Simulation summary

bare 4H-SiC(11-20), surface Si atom (bonded to 3 C, and to O of the adsorbate; level with the adsorbate-free surface's top heavy atom; one of 2 alike) beside reacted acetylacetone (enol) (split into C5H7O2 (on C and Si) and H (on C)), coverage 0.93 per nm² by r2SCAN+rVV10 (remark: other products may be lower) => distance from Si to its nearest bonded C neighbour 1.82 Å, longest Si-C bond distance 1.94 Å, surface–adsorbate Si–O bond length 1.66 Å